{"formula": "Au4CuSi", "sg": "P4/mmm, #123", "xc": "r2SCAN", "theoretical band gap with spin-orbit coupling [eV]": 0.00}
{"formula": "AuLaTe", "sg": "P4/nmm, #129", "xc": "HSE06", "theoretical band gap with spin-orbit coupling [eV]": 0.00}
{"formula": "PdIn6Bi2", "sg": "P-62m", "xc": "HSE06", "theoretical band gap with spin-orbit coupling [eV]": 0.00}
{"formula": "GaNiSb", "sg": "F-43m, #216", "xc": "r2SCAN", "theoretical band gap with spin-orbit coupling [eV]": 0.00}
{"formula": "SnAu4Ba2Ge3", "sg": "P-4m2, #115", "xc": "r2SCAN", "theoretical band gap with spin-orbit coupling [eV]": 0.00}
{"formula": "Al2Ir", "sg": "Cmcm, #63", "xc": "r2SCAN", "theoretical band gap with spin-orbit coupling [eV]": 0.00}
{"formula": "Pt5BaSi3", "sg": "Cmcm, #63", "xc": "r2SCAN", "theoretical band gap with spin-orbit coupling [eV]": 0.00}
{"formula": "NbIrGa", "sg": "P-6m2", "xc": "r2SCAN", "theoretical band gap with spin-orbit coupling [eV]": 0.00}